GGA-PBEsol gives a Se-for-As substitution (Se$_\text{As}$) in orthorhombic ordered NbAs$_{0.5}$P$_{0.5}$ (space group Imm2) (11.1% Se-doped) a density of states within about 0.4 eV of the Fermi level of 0.266 states/eV per atom. r²SCAN gives a Be-for-Ga substitution (Be$_\text{Ga}$) (site 1 of 3) in triclinic As1 Ga3 In2 N4 (space group P1) (on 1 of 9 sublattice sites) (remark: doubtful: it includes the strain energy of another functional's geometry) a substitution energy of 0.88 eV. GGA-PBEsol predicts that cubic Ba (barium) (space group Im$\bar{3}$m) has a density of states within about 0.4 eV of the Fermi level of 1.404 states/eV per atom, a Drude plasma energy (mean over directions) of 3.049 eV and a resistivity times mean free path, ρλ (mean over directions) of 22.51 10⁻¹⁶ Ω m². CHGNet 0.3.0 (machine-learned potential) gives hexagonal Al1 Co1 (space group P$\bar{6}$m2) a volume of 12.4 Å³/atom.